r²SCAN+rVV10 predicts that silver gold aluminum telluride (AgAuAl2Te4) (I-4) has a mean on site force constant (Ag) of 55 N/m, a mean on site force constant (Au) of 46 N/m, a mean on site force constant (Al) of 133 N/m and a mean on site force constant (Te) of 126 N/m.
r²SCAN with spin–orbit coupling predicts that CB electrons in BiB4O6(OH)3 (P-1) (remark: The electrons are so heavy that they may hop rather than move in bands, which the calculation assumes) has a highest power factor over relaxation time (300 K) of 3.4 ×10¹⁰ W/(m K² s), a highest power factor over relaxation time (600 K) of 4.3 ×10¹⁰ W/(m K² s) and a highest power factor over relaxation time (900 K) of 4.3 ×10¹⁰ W/(m K² s).